Computed values

Formula & System & Theory & Remark & Result \\
\hline
perovskite SrZrO3 with 2 In for Zr and 1 O vacancy in 8 formula units & lowest arrangement found, stress-free, space group Pm & r2SCAN+rVV10 & not checked against measurements & mean Sr–X distance (X = bonded atom) 2.656 Å; minimum first-shell bond length R$_{min}$ of Sr 2.426 Å; effective CN of Sr atoms 7.3; Δr$_{max}$(Sr) from the ideal site 0.25 Å; mean Zr–X distance (X = bonded atom) 2.097 Å; minimum first-shell bond length R$_{min}$ of Zr 2.082 Å \\
polar Pca2₁ ZrO$_{2}$ containing Sr on 6.25% of cation sites together with compensating O-site vacancies on 3.12% of O sites & (001) film, -2% biaxial strain, one Zr$_{30}$Sr$_{2}$O$_{62}$ SQS & r2SCAN+rVV10 & - & average length of bonds to Sr 2.441 Å \\
superlattice of alternating (001) layers of perovskite SrTiO$_{3}$ and SrHfO$_{3}$ & 2 and 2 cation planes in turn, stress-free, space group Pmc21 & r2SCAN+rVV10 & not checked against measurements & mean Sr–X distance (X = bonded atom) 2.710 Å; minimum first-shell bond length R$_{min}$ of Sr 2.518 Å; effective CN of Sr atoms 9.6; Δr$_{max}$(Sr) from the ideal site 0.23 Å; mean Ti–X distance (X = bonded atom) 1.937 Å; minimum first-shell bond length R$_{min}$ of Ti 1.862 Å \\
perovskite SrZrO3 with 1 Sc for Zr and 1 F for O in 8 formula units & lowest arrangement found, stress-free, space group P1 & r2SCAN+rVV10 & not checked against measurements & mean Sr–X distance (X = bonded atom) 2.663 Å; minimum first-shell bond length R$_{min}$ of Sr 2.502 Å; effective CN of Sr atoms 7.7; Δr$_{max}$(Sr) from the ideal site 0.20 Å; mean Zr–X distance (X = bonded atom) 2.094 Å; minimum first-shell bond length R$_{min}$ of Zr 1.972 Å \\